First-principles data

| compound | symmetry | case | method | remark | result |
|---|---|---|---|---|---|
| β-Si3N4 | P63/m | C on N's site next to Ge on Si's site, in its lowest form at each charge | DD-r2SCAN | not checked against measurements | lowest principal value of the elastic dipole (positive if it expands the crystal) (charge +1, Fermi level at the valence band top) -7.0 eV; middle principal value of the elastic dipole (positive if it expands the crystal) (charge +1, Fermi level at the valence band top) 14.5 eV; highest principal value of the elastic dipole (positive if it expands the crystal) (charge +1, Fermi level at the valence band top) 15.8 eV |
| w-indium nitride | - | Y on the In site (YIn), neutral charge state, isotropic average | r2SCAN + T-matrix and Boltzmann transport | this method missed its lab check | threshold defect concentration (lowering the lattice thermal conductivity at 300 K by 10%) 2.6e+19 cm⁻³; threshold defect concentration (lowering the lattice thermal conductivity at 300 K by 50%) 3.8e+20 cm⁻³ |
| reaction Ru(chd)(CO)3* → Ru(chd)(CO)2* + CO* on Ru(10-15) precovered with 5.9 NH per nm² | - | 1.69 nm² cell, chd: 1,3-cyclohexadiene | harmonic transition-state theory on optB88-vdW//rev-vdW-DF2 | the same calculation in rev-vdW-DF2 missed its lab check on clean surfaces' barriers; the layer rearranges into a higher form than its reference, and a lower one may exist; the search may have missed a lower arrangement of the layer; may be too fast, as any rise to the separated fragments isn't counted | log10 of the reaction probability per collision from the gas (300 °C, if the layer doesn't block it) 0.0 |
| antiparallel MgBr2/SnSe2 heterobilayer with AbC BaC stacking (MgBr2 on top) | - | atomic planes listed from the bottom, A/B/C for anions, layers strained to share one in-plane unit cell | DFT-LDA | not checked against measurements | energy relative to AbC AcB stacking 2.59 meV per unit cell; interlayer spacing between the facing atomic planes 3.094 Å; electrostatic potential step (vacuum above minus below) 158.7 mV; interlayer shear mode of rigid layers 14.6 cm-1; interlayer breathing mode of rigid layers 28.9 cm-1 |
| wurtzite aluminum nitride | P63mc | Ni on the Al site (NiAl), charge +1, spin 1, about C3v symmetry, nucleus: Ni with 4 N at 1.89 to 1.93 Å, part of the defect and with the most spin | DD-PBE0 on HSE06 geometries | transition-metal guests' couplings missed their lab check; may be spin-contaminated; much of the isotropic part may be the PAW potential's error; the orbital term is left out, and may be large | isotropic ⁶¹Ni hyperfine coupling a 46.0 MHz |
| amorphous In-Ga-Zn oxide (In:Ga:Zn = 1:1:4) | - | Zn atom (bonded to 4 O; 3.82 Å from the defect) at interstitial H (charge -1; as a hydroxyl; nearest metals Zn at 2.5 Å, Zn at 2.7 Å, Zn at 2.8 Å, Zn at 2.8 Å and Ga at 3.0 Å) | HSE06 on r2SCAN geometries | such values missed their lab check; a learned potential made the glass; metals trap two of the electrons, and in HSE06 such forms are almost never as stable as charge +1 | quadrupole coupling C_Q of ⁶⁷Zn 16.7 MHz |
| zinc blende ZnS | F-43m | Sn on the Zn site (SnZn), lowest-energy configuration for each charge state | HSE06 hybrid DFT | not checked against measurements | change in formation energy at a hydrostatic volume change of -1.5% (charge +2, Fermi level at the valence band top) 136 meV; change in formation energy at a hydrostatic volume change of +1.5% (charge +2, Fermi level at the valence band top) -132 meV; change in formation energy at -2% biaxial strain in the (001) plane (charge +2, Fermi level at the valence band top) 258 meV; change in formation energy at +2% biaxial strain in the (001) plane (charge +2, Fermi level at the valence band top) 40 meV; change in formation energy at -1% strain under uniaxial stress along [110] (charge +2, Fermi level at the valence band top) 121 meV; change in formation energy at +1% strain under uniaxial stress along [110] (charge +2, Fermi level at the valence band top) 13 meV |
| Zn segregated to a substitutional site at the Σ5 (210)[001] STGB in fcc Cu | - | GB area per Zn atom 0.14 nm², pulled perpendicular to the GB at 0 K with Poisson contraction suppressed, GBs spaced 12 Å apart in a 30-site bicrystal of minimum transverse size 3.6 Å, strain referred to the length L_0 of the pure bicrystal | r2SCAN meta-GGA | not fully relaxed | radius of the largest void, to the nearest nucleus (at 21% strain) 2.5 Å; largest lateral slip between neighbouring atoms (at 21% strain) 0.8 Å |